DFT results

formula  case  method  remark  Bader charge of H [e]
O-site H (H_O) in an amorphous InGaZnO4 model cooled at 270 K/ps  charge 0, with H bonded to Zn at 1.69 Å, In at 1.78 Å, and 2.60 Å from the nearest O  r2SCAN  a learned potential made the glass  -0.42